Compound	Functional	Remark	Barrier to pass through the sheet from its deepest site [eV]
single Re adatom on suspended single-layer 1H-MoS$_{2}$ in which one vertical S pair is replaced by O	HSE06+rVV10 on r2SCAN+rVV10 geometries	not checked against measurements	3.11
one Bi atom on free-standing graphene with a four-atom vacancy (one C plus its three nearest neighbours removed) whose 6 rim atoms each carry one H	rev-vdW-DF2 on r2SCAN+rVV10 geometries	not checked against measurements	1.22
one Y atom on a free-standing 1H-MoSe$_{2}$ monolayer with an Se tetravacancy, two adjacent sites vacant in both the top and bottom faces	rev-vdW-DF2 on r2SCAN+rVV10 geometries	not checked against measurements; the highest hop lies on one face, not in the crossing; leaving the opening costs more	0.78